DFT results

low-density amorphous InGaZnO$_4$ (5.24 g/cm³), Ga atom (with a share of the trapped electrons; neighbours O at 1.87, 1.91 and 1.96 Å; nearest metal Zn at 2.45 Å; 3.39 Å from the defect) at an O vacancy (charge 0; the missing O was bonded to 2 In and 1 Ga; nearest metals In at 2.4 Å, In at 2.5 Å, Ga at 3.1 Å, Ga at 3.4 Å and In at 3.5 Å) by LAK ΔSCF on r2SCAN geometries (remark: not checked against measurements; a learned potential made the glass) -> ΔE$_B$(Ga 2p) with respect to the pristine-film Ga average -0.69 eV
non-crystalline Ga$_2$O$_3$, Ga atom (with a share of the trapped electrons; neighbours O at 1.97, 1.99, 1.99, 2.11 and 2.24 Å; nearest metal Ga at 2.67 Å; 1.61 Å from the defect) at an O vacancy (charge 0; the missing O was bonded to 3 Ga; nearest metals Ga at 1.5 Å, Ga at 1.6 Å, Ga at 2.2 Å, Ga at 3.4 Å and Ga at 3.5 Å) by LAK ΔSCF on r2SCAN geometries (remark: not checked against measurements; a learned potential made the glass) -> ΔE$_B$(Ga 2p) with respect to the pristine-film Ga average -0.67 eV